Calculated properties

## IrRhBaP2 (I-4m2)
r2SCAN results
density of states at the Fermi level with spin-orbit coupling: 0.50 per eV per atom

## Mo10Ag6O33 (P-1)
r2SCAN results
me* (DOS): 8.3 m_0
Nc at 300 K: 6e+20 cm^-3
energy of the next conduction band above the lowest one: 0.01 eV
mh*: 5.7 m_0
hole DOS mass mdh: 7.1 m_0
effective density of states in the valence band at 300 K: 4.8e+20 cm^-3

## PuInSrBr6 (P-31c)
r2SCAN+U results
magnetization: 0.16 T

## Cm5Tc2O12 (C2/m)
r2SCAN results
ΔE_hull: 0.0 meV atom⁻¹
cohesive energy: 6.40 eV/atom
density ρ: 10.07 g/cc
net magnetic moment: 0.00 μB per formula unit
formation energy with SOC: -2.941 eV/atom

## Ba2PoI2 (P-3m1)
HSE06 results
calculated Eg^dir: 3.47 eV
calculated fundamental gap including spin–orbit effects: 2.48 eV
calculated lowest direct bandgap including spin-orbit interaction: 2.88 eV

## Cr2GaInO6 (R3)
r2SCAN+U results
number of electrons in occupied 4p states per Ga atom: 0.7
band center ε_4p − E_VBM of occupied Ga states: -4.44 eV
number of electrons in occupied 3d states per Cr atom: 4.1
band center ε_3d − E_VBM of occupied Cr states: -2.18 eV
number of electrons in occupied 2p states per O atom: 5.0
band center ε_2p − E_VBM of occupied O states: -3.35 eV

## MoLa6O12 (R-3)
r2SCAN results
r2SCAN Eg w/o SOC: 2.78 eV

## RhI2Cl (C2/m)
r2SCAN+rVV10 shifted to the HSE06 gap results
RI at 589 nm (42° from the c axis): 2.71
refractive index at 589 nm for light polarized along b: 3.04
refractive index n at 24° from [100] (λ = 589 nm): 3.36

## IrRuCo (Imm2)
r2SCAN results
CIE L*: 88
CIE a*: 0.00
color parameter b*: 0.00
CIE 1976 a,b chroma: 0.00

## VNbAcO6 (C2)
r2SCAN+U results
mean net atomic charge of Ac from Bader analysis: 2.43 e
mean net atomic charge of Nb from Bader analysis: 2.86 e
mean net atomic charge of V from Bader analysis: 2.22 e
mean net atomic charge of O from Bader analysis: -1.25 e

## InAgPtBa (R3m)
r2SCAN results
Ba 5d projected DOS at the Fermi level (states/eV per Ba atom): 0.44
Pt 5d projected DOS at the Fermi level (states/eV per Pt atom): 0.26
Ag 4d projected DOS at the Fermi level (states/eV per Ag atom): 0.050
In 5s projected DOS at the Fermi level (states/eV per In atom): 0.057
In 5p projected DOS at the Fermi level (states/eV per In atom): 0.84

## Bi2Sc3Te (Fddd)
r2SCAN+rVV10 results
E_f: -1.02 eV/atom